Relaxed structures from a DFT study of these cases:
- the reaction Zr* + NMe3(g) → Zr(NMe3)* at a top Zr atom (originally bonded to 6 F; already out on the surface, 6.4 Å from its lattice site) on fluorinated monoclinic ZrO2(-111), with 18.0 F per nm²
- the reaction Zr(NMe3)* + 4 F* → Zr vacancy + ZrF4(NMe3)(g) at a top Zr atom (originally bonded to 6 F; already out on the surface, 6.4 Å from its lattice site) on fluorinated monoclinic ZrO2(-111), with 18.0 F per nm²
- the reaction Zr* + 4 F* → Zr vacancy + ZrF4(g) at a top Zr atom (originally bonded to 6 F; already out on the surface, 6.4 Å from its lattice site) on fluorinated monoclinic ZrO2(-111), with 18.0 F per nm²
- the reaction Zr* + 4 F* + NMe3(g) → Zr vacancy + ZrF4(NMe3)(g) at a top Zr atom (originally bonded to 6 F; already out on the surface, 6.4 Å from its lattice site) on fluorinated monoclinic ZrO2(-111), with 18.0 F per nm²
- a top Zr atom (originally bonded to 6 F; already out on the surface, 6.4 Å from its lattice site) carrying 1 NMe3 on fluorinated monoclinic ZrO2(-111), with 18.0 F per nm²

They can include metastable forms and reference structures, such as a clean host or a free molecule. Learned potentials proposed many of the starting structures, and made any amorphous part.

A slab (C3F48H9NO48Zr36), relaxed in r2SCAN+rVV10 with the first 48 atoms held:
145
Lattice="11.9703 0 0 -4.9808 11.1149 0 0 0 30" pbc="T T F"
F 9.416 1.998 6.005
F 3.769 5.708 6.004
F -1.879 9.416 6
F 6.556 1.361 6.582
F 0.907 5.067 6.582
F 7.224 8.771 6.582
F 2.499 2.951 6.812
F 8.819 6.657 6.812
F 3.168 10.36 6.813
F -0.054 2.424 6.918
F 6.268 6.127 6.92
F 0.618 9.832 6.919
F 1.662 0.015 7.116
F 7.983 3.722 7.116
F 2.332 7.427 7.116
F 10.669 0.321 7.457
F 5.018 4.027 7.457
F -0.633 7.733 7.457
Zr 9.733 2.516 7.792
Zr 4.082 6.221 7.793
Zr -1.568 9.925 7.79
O 4.276 0.652 7.855
O -1.375 4.358 7.854
O 4.945 8.062 7.856
Zr 6.382 0.217 8.083
Zr 0.73 3.923 8.081
Zr 7.05 7.628 8.082
Zr 3.832 2.529 8.253
Zr -1.818 6.235 8.253
Zr 4.502 9.94 8.254
F 8.421 0.907 8.529
F 2.77 4.612 8.528
F -2.88 8.319 8.529
Zr 0.496 0.382 8.725
Zr 6.815 4.087 8.724
Zr 1.165 7.793 8.724
F 1.828 2.098 8.913
F 8.149 5.802 8.914
F 2.499 9.507 8.915
O 5.924 2.207 8.965
O 0.273 5.912 8.964
O 6.593 9.617 8.966
O -0.662 2.122 9.224
O 5.658 5.827 9.225
O 0.008 9.533 9.225
O 8.57 3.279 9.473
O 2.92 6.984 9.473
O -2.73 10.69 9.473
O 3.85 2.967 10.202
O -1.783 6.683 10.205
O 4.537 10.405 10.208
O 6.665 0.242 10.546
O 1.008 3.95 10.541
O 7.362 7.679 10.553
O 0.241 0.293 10.803
O 6.538 3.995 10.833
O 0.894 7.709 10.848
Zr 5.543 2.037 11.159
O -1.434 4.149 11.192
Zr -0.113 5.719 11.169
O 4.917 7.86 11.191
Zr 6.23 9.441 11.16
O 4.232 0.479 11.328
Zr 6.038 6.088 11.309
Zr -0.307 2.357 11.376
Zr 0.398 9.793 11.359
Zr 8.606 3.553 11.504
Zr 2.965 7.261 11.507
Zr -2.704 10.985 11.539
O 9.725 1.723 11.643
O 4.085 5.452 11.585
O -1.567 9.177 11.573
Zr 8.446 0.125 11.773
Zr 2.787 3.879 11.755
Zr -2.823 7.585 11.75
O 8.087 5.604 12.003
O 1.762 1.948 12.064
O 2.468 9.301 12.053
O 7.321 1.973 12.392
O 1.676 5.682 12.391
O -3.959 9.43 12.439
O 4.49 2.943 12.704
O -1.173 6.54 12.743
O 5.105 10.117 12.723
F -0.208 0.744 13.255
O -0.209 3.143 13.405
O 6.134 6.512 13.371
O 0.615 10.289 13.389
O 8.968 3.814 13.613
O 3.326 7.445 13.605
O 2.51 0.124 13.731
O -3.239 7.413 13.839
O 2.411 3.729 13.919
O 8.184 0.037 13.953
Zr 1.378 1.899 14.142
F 6.463 3.873 14.144
Zr 7.828 5.575 14.097
F 0.812 7.582 14.059
Zr 2.241 9.236 14.174
O -1.355 9.105 14.429
F 5.581 1.509 14.507
Zr 7.74 2.039 14.599
Zr 2.107 5.806 14.596
Zr -3.374 9.455 14.643
Zr 4.408 3.425 14.724
Zr 5.327 10.919 14.67
F 0.004 5.28 14.836
Zr -1.213 7.198 14.782
F 6.513 8.892 14.81
O 9.822 1.733 14.901
O 4.154 5.394 14.866
Zr -1.418 3.583 15.052
Zr 4.998 7.212 15.05
Zr -0.59 10.924 15.129
F 4.114 9.207 15.193
F 0.458 0.042 15.32
F 3.168 1.848 15.416
F -2.375 5.538 15.399
F 6.793 6.136 15.745
F 0.32 2.573 15.792
F 2.552 7.403 15.843
F 1.05 9.683 15.763
F 8.34 3.553 15.896
F -2.918 8.047 16.097
F 7.448 1.116 16.238
F -2.353 10.494 16.18
F 2.089 4.781 16.25
F 5.331 3.303 16.401
F -0.299 7.198 16.48
F 5.306 10.77 16.582
F 4.833 0.433 16.856
F 5.043 7.439 16.926
N -1.388 3.855 17.512
H 10.92 1.762 17.66
H 9.208 2.24 17.691
H 8.613 4.642 17.732
H 0.23 5.199 17.745
H 0.688 3.486 17.785
H -2.046 5.848 17.81
C 10.211 2.505 18.017
C -0.063 4.208 18.084
C 9.621 4.839 18.081
H 10.237 2.514 19.112
H -0.143 4.211 19.175
H 9.643 4.752 19.171

A slab (C3F48H9NO48Zr36), relaxed in r2SCAN+rVV10 with the first 48 atoms held:
145
Lattice="11.9703 0 0 -4.9808 11.1149 0 0 0 30" pbc="T T F"
F 9.416 1.998 6.005
F 3.769 5.708 6.004
F -1.879 9.416 6
F 6.556 1.361 6.582
F 0.907 5.067 6.582
F 7.224 8.771 6.582
F 2.499 2.951 6.812
F 8.819 6.657 6.812
F 3.168 10.36 6.813
F -0.054 2.424 6.918
F 6.268 6.127 6.92
F 0.618 9.832 6.919
F 1.662 0.015 7.116
F 7.983 3.722 7.116
F 2.332 7.427 7.116
F 10.669 0.321 7.457
F 5.018 4.027 7.457
F -0.633 7.733 7.457
Zr 9.733 2.516 7.792
Zr 4.082 6.221 7.793
Zr -1.568 9.925 7.79
O 4.276 0.652 7.855
O -1.375 4.358 7.854
O 4.945 8.062 7.856
Zr 6.382 0.217 8.083
Zr 0.73 3.923 8.081
Zr 7.05 7.628 8.082
Zr 3.832 2.529 8.253
Zr -1.818 6.235 8.253
Zr 4.502 9.94 8.254
F 8.421 0.907 8.529
F 2.77 4.612 8.528
F -2.88 8.319 8.529
Zr 0.496 0.382 8.725
Zr 6.815 4.087 8.724
Zr 1.165 7.793 8.724
F 1.828 2.098 8.913
F 8.149 5.802 8.914
F 2.499 9.507 8.915
O 5.924 2.207 8.965
O 0.273 5.912 8.964
O 6.593 9.617 8.966
O -0.662 2.122 9.224
O 5.658 5.827 9.225
O 0.008 9.533 9.225
O 8.57 3.279 9.473
O 2.92 6.984 9.473
O -2.73 10.69 9.473
O 3.855 2.973 10.197
O -1.799 6.671 10.216
O 4.524 10.356 10.201
O 6.655 0.254 10.522
O 1.006 3.964 10.543
O 7.349 7.648 10.558
O 0.224 0.273 10.84
O 6.545 3.998 10.845
O 0.895 7.706 10.844
Zr 5.525 2.036 11.165
Zr -0.11 5.747 11.178
Zr 6.237 9.429 11.155
O 4.224 0.464 11.263
Zr -0.291 2.372 11.305
O -1.406 4.157 11.302
O 4.921 7.883 11.333
Zr 0.388 9.792 11.327
Zr 6.059 6.083 11.351
O 9.702 1.735 11.515
Zr 8.603 3.537 11.514
Zr 2.964 7.257 11.535
Zr -2.688 10.938 11.53
O 4.089 5.462 11.551
O -1.568 9.143 11.579
Zr 8.45 0.164 11.733
Zr 2.811 3.888 11.749
Zr -2.816 7.538 11.825
O 1.745 1.904 12.004
O 2.449 9.326 12.022
O 8.122 5.577 12.061
O 7.304 1.957 12.39
O 1.699 5.694 12.396
O -3.967 9.348 12.431
O 4.453 2.902 12.722
O -1.184 6.557 12.746
O 5.197 10.38 12.694
O -0.344 2.549 13.394
O 6.18 6.446 13.399
O 0.471 10.24 13.375
O 2.598 0.11 13.646
O 8.95 3.682 13.638
O 3.246 7.516 13.697
O 2.328 3.682 13.829
O 8.077 0.005 13.895
F 0.799 7.598 13.935
O -3.21 7.325 14.019
Zr 1.462 1.833 14.074
F 6.433 3.791 14.147
Zr 2.138 9.279 14.113
Zr 7.83 5.495 14.165
F 0.181 0.06 14.335
F 0.001 4.891 14.47
F 6.176 8.813 14.47
F 5.519 1.442 14.561
Zr 7.642 2.001 14.616
O 4.175 5.341 14.562
Zr 2.096 5.718 14.654
O -1.503 9.004 14.674
Zr -3.561 9.345 14.663
Zr 5.098 10.761 14.724
Zr 4.346 3.413 14.789
Zr -1.056 7.083 14.876
O 9.702 1.582 15.017
Zr -1.438 3.378 15.069
Zr 4.97 7.14 15.14
Zr -0.75 10.855 15.112
F -2.248 5.364 15.344
F 3.154 1.806 15.435
F 3.848 9.255 15.446
F 0.948 9.549 15.739
F 0.354 2.406 15.756
F 6.678 5.912 15.78
F 8.298 3.489 15.914
F 0.651 6.505 16.012
F -2.753 10.696 16.022
F 2.519 4.345 16.117
F 3.044 6.937 16.069
F 7.396 0.981 16.229
F 7.893 8.488 16.264
F 5.354 3.308 16.418
F 5.917 10.612 16.458
F -1.648 7.348 16.685
F 4.611 0.217 16.9
F 5.324 7.647 16.923
N -1.359 3.615 17.506
H 11.092 1.546 17.643
H 0.758 3.403 17.646
H 9.353 1.924 17.732
H 0.165 5.077 17.678
H -2.191 5.55 17.803
H 8.605 4.214 17.891
C 10.352 2.245 18.024
C -0.027 4.057 18.003
C 9.613 4.528 18.134
H 10.411 2.261 19.117
H -0.038 4.037 19.097
H 9.748 4.482 19.218

A slab (C3F48H9NO48Zr36), relaxed in r2SCAN+rVV10 with the first 48 atoms held:
145
Lattice="11.9703 0 0 -4.9808 11.1149 0 0 0 30" pbc="T T F"
F 9.416 1.998 6.005
F 3.769 5.708 6.004
F -1.879 9.416 6
F 6.556 1.361 6.582
F 0.907 5.067 6.582
F 7.224 8.771 6.582
F 2.499 2.951 6.812
F 8.819 6.657 6.812
F 3.168 10.36 6.813
F -0.054 2.424 6.918
F 6.268 6.127 6.92
F 0.618 9.832 6.919
F 1.662 0.015 7.116
F 7.983 3.722 7.116
F 2.332 7.427 7.116
F 10.669 0.321 7.457
F 5.018 4.027 7.457
F -0.633 7.733 7.457
Zr 9.733 2.516 7.792
Zr 4.082 6.221 7.793
Zr -1.568 9.925 7.79
O 4.276 0.652 7.855
O -1.375 4.358 7.854
O 4.945 8.062 7.856
Zr 6.382 0.217 8.083
Zr 0.73 3.923 8.081
Zr 7.05 7.628 8.082
Zr 3.832 2.529 8.253
Zr -1.818 6.235 8.253
Zr 4.502 9.94 8.254
F 8.421 0.907 8.529
F 2.77 4.612 8.528
F -2.88 8.319 8.529
Zr 0.496 0.382 8.725
Zr 6.815 4.087 8.724
Zr 1.165 7.793 8.724
F 1.828 2.098 8.913
F 8.149 5.802 8.914
F 2.499 9.507 8.915
O 5.924 2.207 8.965
O 0.273 5.912 8.964
O 6.593 9.617 8.966
O -0.662 2.122 9.224
O 5.658 5.827 9.225
O 0.008 9.533 9.225
O 8.57 3.279 9.473
O 2.92 6.984 9.473
O -2.73 10.69 9.473
O 3.839 2.981 10.217
O -1.803 6.653 10.187
O 4.522 10.382 10.196
O 6.636 0.276 10.521
O 1.008 3.902 10.526
O 7.345 7.639 10.506
O 0.225 0.28 10.844
O 6.547 3.995 10.845
O 0.89 7.713 10.824
Zr -0.048 5.718 11.106
Zr 6.21 9.424 11.141
Zr 5.516 2.047 11.161
O 4.937 7.86 11.249
O 4.225 0.473 11.308
Zr -0.287 2.358 11.348
O -1.38 4.165 11.335
Zr 6.051 6.061 11.34
Zr 0.379 9.785 11.322
Zr 8.623 3.55 11.53
Zr 2.965 7.253 11.548
O -1.598 9.145 11.546
Zr -2.699 10.934 11.526
O 9.719 1.739 11.563
O 4.11 5.443 11.579
Zr 8.426 0.166 11.735
Zr -2.876 7.554 11.726
Zr 2.783 3.899 11.808
O 2.41 9.354 11.991
O 1.742 1.878 12.094
O 8.131 5.583 12.066
O 1.72 5.677 12.251
O 7.311 1.981 12.387
O -3.992 9.317 12.398
O -1.124 6.711 12.606
O 5.145 10.336 12.687
O 4.409 2.92 12.754
O 6.171 6.403 13.408
O 0.408 10.08 13.401
O -0.303 2.573 13.485
O 3.501 7.757 13.581
O 9.02 3.728 13.663
O -2.343 11.087 13.651
O 8.049 0.02 13.889
O -3.161 7.322 13.939
O 2.243 3.623 14.012
F 6.434 3.821 14.036
F 0.939 7.498 13.979
F -0.061 5.08 14.111
Zr 2.178 9.244 14.122
F -4.838 11.097 14.094
Zr 1.481 1.689 14.175
Zr 7.857 5.47 14.21
F 5.542 1.368 14.462
Zr -1.064 7.056 14.538
F 6.215 8.786 14.522
Zr 7.635 2.037 14.63
O 3.961 5.329 14.628
Zr -3.604 9.325 14.675
Zr 5.087 10.771 14.698
Zr 4.382 3.412 14.768
Zr 4.875 7.096 14.995
O -1.531 8.926 15.015
O 9.654 1.594 15.052
Zr -0.715 10.796 15.109
Zr -1.325 3.334 15.154
Zr 1.823 5.337 15.221
F 3.262 1.746 15.4
F -2.158 5.486 15.438
F 3.839 9.338 15.524
F 0.243 1.901 15.776
F 6.664 5.902 15.765
F 1.032 9.627 15.765
F 8.244 3.657 15.872
F 2.695 7.017 15.925
F -2.996 10.829 15.941
F 0.209 6.621 16.102
F 7.325 1.02 16.224
F 0.363 4.215 16.204
F 5.567 3.189 16.28
F 8.053 8.328 16.27
F 6.055 10.597 16.364
F 2.838 4.144 16.465
F 5.073 7.48 16.847
F 4.477 0.092 16.944
H 9.468 1.144 17.697
N 10.409 3.035 17.663
H 8.348 2.523 17.759
H 9.203 4.769 17.812
H -0.18 1.474 18.019
H -1.011 5.057 17.966
C 9.305 2.143 18.094
H 0.529 3.1 18.074
C -1.831 4.385 18.213
C -0.34 2.504 18.327
H 9.302 2.088 19.187
H -1.918 4.324 19.302
H -0.497 2.534 19.409

A slab (C3F48H9NO48Zr36), relaxed in r2SCAN+rVV10 with the first 48 atoms held:
145
Lattice="11.9703 0 0 -4.9808 11.1149 0 0 0 30" pbc="T T F"
F 9.416 1.998 6.005
F 3.769 5.708 6.004
F -1.879 9.416 6
F 6.556 1.361 6.582
F 0.907 5.067 6.582
F 7.224 8.771 6.582
F 2.499 2.951 6.812
F 8.819 6.657 6.812
F 3.168 10.36 6.813
F -0.054 2.424 6.918
F 6.268 6.127 6.92
F 0.618 9.832 6.919
F 1.662 0.015 7.116
F 7.983 3.722 7.116
F 2.332 7.427 7.116
F 10.669 0.321 7.457
F 5.018 4.027 7.457
F -0.633 7.733 7.457
Zr 9.733 2.516 7.792
Zr 4.082 6.221 7.793
Zr -1.568 9.925 7.79
O 4.276 0.652 7.855
O -1.375 4.358 7.854
O 4.945 8.062 7.856
Zr 6.382 0.217 8.083
Zr 0.73 3.923 8.081
Zr 7.05 7.628 8.082
Zr 3.832 2.529 8.253
Zr -1.818 6.235 8.253
Zr 4.502 9.94 8.254
F 8.421 0.907 8.529
F 2.77 4.612 8.528
F -2.88 8.319 8.529
Zr 0.496 0.382 8.725
Zr 6.815 4.087 8.724
Zr 1.165 7.793 8.724
F 1.828 2.098 8.913
F 8.149 5.802 8.914
F 2.499 9.507 8.915
O 5.924 2.207 8.965
O 0.273 5.912 8.964
O 6.593 9.617 8.966
O -0.662 2.122 9.224
O 5.658 5.827 9.225
O 0.008 9.533 9.225
O 8.57 3.279 9.473
O 2.92 6.984 9.473
O -2.73 10.69 9.473
O 3.839 2.98 10.217
O -1.804 6.651 10.187
O 4.522 10.382 10.196
O 6.636 0.276 10.521
O 1.008 3.904 10.527
O 7.344 7.639 10.506
O 0.224 0.279 10.844
O 6.547 3.995 10.845
O 0.891 7.713 10.824
Zr -0.048 5.718 11.107
Zr 6.209 9.424 11.142
Zr 5.516 2.047 11.161
O 4.937 7.86 11.249
O 4.225 0.473 11.308
Zr -0.286 2.358 11.347
O -1.379 4.165 11.336
Zr 6.051 6.061 11.341
Zr 0.378 9.785 11.322
Zr 8.623 3.55 11.529
Zr 2.965 7.253 11.548
O -1.599 9.145 11.543
Zr -2.699 10.933 11.525
O 9.719 1.739 11.563
O 4.11 5.443 11.577
Zr 8.426 0.167 11.734
Zr -2.877 7.554 11.727
Zr 2.784 3.898 11.808
O 2.41 9.355 11.99
O 1.741 1.876 12.093
O 8.131 5.582 12.067
O 1.72 5.677 12.257
O 7.311 1.982 12.386
O -3.992 9.316 12.399
O -1.121 6.717 12.606
O 5.144 10.336 12.688
O 4.408 2.918 12.754
O 6.172 6.405 13.407
O 0.407 10.078 13.4
O -0.304 2.57 13.484
O 3.5 7.759 13.581
O 9.02 3.727 13.664
O -2.343 11.086 13.651
O 8.048 0.023 13.889
O -3.162 7.321 13.938
O 2.241 3.619 14.007
F 6.43 3.822 14.032
F 0.942 7.495 13.983
F -0.067 5.078 14.104
Zr 2.178 9.246 14.12
F -4.839 11.096 14.093
Zr 1.481 1.686 14.175
Zr 7.856 5.468 14.212
F 5.541 1.368 14.463
Zr -1.065 7.058 14.538
F 6.214 8.787 14.524
Zr 7.633 2.04 14.631
O 3.96 5.331 14.613
Zr -3.606 9.323 14.676
Zr 5.086 10.775 14.699
Zr 4.379 3.414 14.769
Zr 4.874 7.097 14.994
O -1.533 8.926 15.016
O 9.651 1.597 15.057
Zr -1.321 3.335 15.149
Zr -0.716 10.796 15.108
Zr 1.824 5.341 15.204
F 3.261 1.745 15.4
F -2.158 5.486 15.437
F 3.838 9.341 15.523
F 0.24 1.898 15.775
F 6.657 5.901 15.764
F 1.032 9.629 15.765
F 8.23 3.668 15.868
F 2.7 7.012 15.926
F -3.001 10.829 15.94
F 0.209 6.616 16.099
F 7.324 1.024 16.226
F 0.373 4.212 16.192
F 5.566 3.19 16.28
F 8.058 8.321 16.27
F 2.846 4.147 16.45
F 6.054 10.598 16.364
F 5.074 7.484 16.845
F 4.472 0.089 16.945
H 9.468 1.158 17.699
N 10.409 3.049 17.658
H 8.348 2.537 17.754
H 9.192 4.775 17.81
H -1.024 5.08 17.943
H -0.18 1.491 18.021
C 9.304 2.159 18.092
H 0.528 3.117 18.074
C -1.835 4.401 18.203
C -0.341 2.521 18.326
H 9.3 2.109 19.186
H -1.91 4.346 19.294
H -0.5 2.553 19.408

A slab (C3F48H9NO48Zr36), relaxed in r2SCAN+rVV10 with the first 48 atoms held:
145
Lattice="11.9703 0 0 -4.9808 11.1149 0 0 0 30" pbc="T T F"
F 9.416 1.998 6.005
F 3.769 5.708 6.004
F -1.879 9.416 6
F 6.556 1.361 6.582
F 0.907 5.067 6.582
F 7.224 8.771 6.582
F 2.499 2.951 6.812
F 8.819 6.657 6.812
F 3.168 10.36 6.813
F -0.054 2.424 6.918
F 6.268 6.127 6.92
F 0.618 9.832 6.919
F 1.662 0.015 7.116
F 7.983 3.722 7.116
F 2.332 7.427 7.116
F 10.669 0.321 7.457
F 5.018 4.027 7.457
F -0.633 7.733 7.457
Zr 9.733 2.516 7.792
Zr 4.082 6.221 7.793
Zr -1.568 9.925 7.79
O 4.276 0.652 7.855
O -1.375 4.358 7.854
O 4.945 8.062 7.856
Zr 6.382 0.217 8.083
Zr 0.73 3.923 8.081
Zr 7.05 7.628 8.082
Zr 3.832 2.529 8.253
Zr -1.818 6.235 8.253
Zr 4.502 9.94 8.254
F 8.421 0.907 8.529
F 2.77 4.612 8.528
F -2.88 8.319 8.529
Zr 0.496 0.382 8.725
Zr 6.815 4.087 8.724
Zr 1.165 7.793 8.724
F 1.828 2.098 8.913
F 8.149 5.802 8.914
F 2.499 9.507 8.915
O 5.924 2.207 8.965
O 0.273 5.912 8.964
O 6.593 9.617 8.966
O -0.662 2.122 9.224
O 5.658 5.827 9.225
O 0.008 9.533 9.225
O 8.57 3.279 9.473
O 2.92 6.984 9.473
O -2.73 10.69 9.473
O 3.834 2.95 10.221
O -1.801 6.652 10.198
O 4.526 10.405 10.188
O 6.648 0.261 10.548
O 1.013 3.916 10.545
O 7.341 7.626 10.522
O 0.237 0.311 10.813
O 6.55 4.002 10.826
O 0.888 7.703 10.838
Zr -0.065 5.723 11.149
Zr 6.199 9.426 11.12
Zr 5.533 2.052 11.179
O 4.926 7.859 11.228
Zr -0.271 2.355 11.275
O -1.393 4.158 11.332
Zr 0.407 9.771 11.347
O 4.242 0.457 11.356
Zr 6.036 6.068 11.353
Zr 8.611 3.549 11.491
Zr -2.68 10.956 11.509
O 9.746 1.753 11.586
O 4.094 5.434 11.589
Zr 2.962 7.249 11.551
O -1.578 9.149 11.602
Zr -2.874 7.555 11.745
Zr 8.434 0.171 11.767
Zr 2.806 3.876 11.85
O 2.458 9.331 12.009
O 1.771 1.863 12.127
O 8.087 5.575 12.104
O 1.7 5.676 12.335
O -3.982 9.396 12.304
O 7.35 2.015 12.38
O 4.493 2.921 12.739
O -1.183 6.629 12.664
O 5.18 10.305 12.669
F -0.236 2.661 13.346
O 6.052 6.43 13.428
O 0.5 10.081 13.408
O 3.463 7.63 13.584
F 8.92 3.77 13.656
O -2.318 11.064 13.812
O 8.111 0.017 13.885
O -3.267 7.447 13.895
O 2.365 3.706 13.996
F 0.86 7.544 13.989
O 0.221 0.118 14.244
Zr 1.455 1.75 14.223
Zr 7.68 5.493 14.228
Zr 2.258 9.218 14.163
F -0.041 5.076 14.322
O 6.523 3.818 14.453
Zr -3.549 9.444 14.491
F 5.601 1.369 14.595
Zr -1.186 6.95 14.637
Zr 5.249 10.897 14.646
Zr 7.734 2.063 14.723
F 6.337 8.828 14.748
Zr 4.511 3.44 14.804
O 9.778 1.68 14.931
Zr 1.843 5.628 14.949
O 4 5.367 15.038
O -1.519 8.919 15.009
Zr 4.857 7.194 15.146
Zr -0.601 10.765 15.082
F 3.235 1.727 15.386
F 4.032 9.35 15.442
F -2.532 5.66 15.456
F 6.76 6.325 15.831
F 2.613 7.367 15.827
F 1.133 9.745 15.803
F 0.38 2.263 15.859
F 0.164 6.647 16.126
F 8.505 3.327 16.202
F 7.453 0.973 16.279
F -3.712 9.814 16.367
F 1.851 4.58 16.52
F 5.014 3.103 16.619
F 10.709 0.139 16.652
Zr 10.371 2.306 16.926
F -0.927 10.917 16.945
F 4.933 7.51 17.019
F -1.018 4.102 17.16
H 1.548 0.871 17.683
H 1.711 2.638 17.899
C 1.39 1.708 18.362
F 9.198 1.926 18.369
N -0.044 1.789 18.724
H 6.771 10.8 18.703
H 1.984 1.533 19.264
H 0.12 3.824 19.26
C 11.559 0.512 19.382
H 10.506 0.525 19.652
C -0.21 2.888 19.705
H -1.258 2.967 19.989
H 0.197 0.385 20.284
H 0.389 2.676 20.596

A slab (C3F48H9NO48Zr36), relaxed in r2SCAN+rVV10 with the first 48 atoms held:
145
Lattice="11.9703 0 0 -4.9808 11.1149 0 0 0 30" pbc="T T F"
F 9.416 1.998 6.005
F 3.769 5.708 6.004
F -1.879 9.416 6
F 6.556 1.361 6.582
F 0.907 5.067 6.582
F 7.224 8.771 6.582
F 2.499 2.951 6.812
F 8.819 6.657 6.812
F 3.168 10.36 6.813
F -0.054 2.424 6.918
F 6.268 6.127 6.92
F 0.618 9.832 6.919
F 1.662 0.015 7.116
F 7.983 3.722 7.116
F 2.332 7.427 7.116
F 10.669 0.321 7.457
F 5.018 4.027 7.457
F -0.633 7.733 7.457
Zr 9.733 2.516 7.792
Zr 4.082 6.221 7.793
Zr -1.568 9.925 7.79
O 4.276 0.652 7.855
O -1.375 4.358 7.854
O 4.945 8.062 7.856
Zr 6.382 0.217 8.083
Zr 0.73 3.923 8.081
Zr 7.05 7.628 8.082
Zr 3.832 2.529 8.253
Zr -1.818 6.235 8.253
Zr 4.502 9.94 8.254
F 8.421 0.907 8.529
F 2.77 4.612 8.528
F -2.88 8.319 8.529
Zr 0.496 0.382 8.725
Zr 6.815 4.087 8.724
Zr 1.165 7.793 8.724
F 1.828 2.098 8.913
F 8.149 5.802 8.914
F 2.499 9.507 8.915
O 5.924 2.207 8.965
O 0.273 5.912 8.964
O 6.593 9.617 8.966
O -0.662 2.122 9.224
O 5.658 5.827 9.225
O 0.008 9.533 9.225
O 8.57 3.279 9.473
O 2.92 6.984 9.473
O -2.73 10.69 9.473
O 3.85 2.955 10.192
O -1.816 6.642 10.219
O 4.526 10.375 10.202
O 6.68 0.232 10.536
O 0.993 3.938 10.523
O 7.328 7.65 10.572
O 0.225 0.303 10.829
O 6.546 4 10.823
O 0.884 7.689 10.836
Zr 5.587 1.995 11.1
Zr -0.121 5.737 11.154
Zr 6.199 9.453 11.188
O 4.262 0.45 11.268
Zr -0.282 2.345 11.301
O 4.898 7.858 11.268
Zr 0.387 9.769 11.349
O -1.402 4.16 11.374
Zr 6.029 6.077 11.367
O 9.745 1.756 11.508
Zr 8.603 3.549 11.494
Zr 2.96 7.246 11.514
Zr -2.684 10.97 11.547
O 4.065 5.411 11.618
O -1.58 9.142 11.565
Zr 8.474 0.159 11.793
Zr 2.759 3.827 11.752
Zr -2.88 7.595 11.791
O 2.455 9.278 12.024
O 1.764 1.888 12.092
O 8.086 5.593 12.088
O 7.364 2 12.347
O 1.641 5.669 12.39
O -3.969 9.421 12.381
O 4.469 2.829 12.627
O -1.126 6.65 12.741
O 5.144 10.307 12.721
F -0.091 2.806 13.364
O 6.049 6.515 13.421
O 0.434 10.059 13.409
O 2.747 0.073 13.668
F 8.881 3.791 13.682
O 3.252 7.39 13.651
O 2.491 3.729 13.9
O -3.235 7.471 13.905
O 3.011 11.086 13.854
O 6.485 3.879 14.137
Zr 2.171 9.247 14.13
O 0.161 0.212 14.244
F 9.793 1.707 14.181
Zr 7.666 5.527 14.186
Zr 1.49 1.693 14.286
F 0.798 7.504 14.424
Zr 4.617 3.311 14.515
Zr 2.171 5.709 14.546
F 6.266 8.857 14.627
Zr 7.656 2.037 14.666
F 0.022 5.137 14.713
Zr -1.291 7.063 14.708
Zr -3.608 9.532 14.681
Zr 5.168 10.94 14.817
O 5.704 1.48 14.859
O -1.499 9.002 15.041
O 4.158 5.258 15.074
Zr 4.898 7.189 15.228
Zr -0.633 10.926 15.181
F 3.974 9.239 15.33
F 9.404 5.58 15.414
F 3.328 1.918 15.471
F 1.173 9.845 15.799
F 0.735 2.656 15.918
F 6.694 6.161 15.853
F 2.785 7.181 15.967
F -2.922 11.049 15.951
F 8.612 0.76 16.061
F 7.682 3.198 16.233
F -3.805 8.535 16.313
F 10.286 3.231 16.419
F 1.739 4.975 16.436
F 6.014 10.712 16.519
F -0.563 6.465 16.66
Zr -0.24 4.356 16.916
F 4.418 0.022 17.066
F 5.115 7.623 17.056
H 8.454 4.943 17.62
H -2.756 6.546 17.814
C 9.005 5.594 18.295
F 0.662 3.655 18.432
H 9.346 3.026 18.703
N -1.706 4.923 18.698
H -0.687 6.724 19.112
H 8.397 5.782 19.185
C 9.897 3.665 19.392
C -0.969 5.807 19.629
H -1.175 3.156 19.731
H -0.078 5.296 19.987
H 9.263 3.9 20.253
H -1.607 6.063 20.48
